Simulation summary

formula	theory	remark	E_act vs. separately adsorbed reactants [eV]
reaction CH₃C(CH)CH₂* + O* → CH₂C(CH)CH₂* + OH* on the Ru(10-15) surface	rev-vdW-DF2	this method missed its lab check	1.47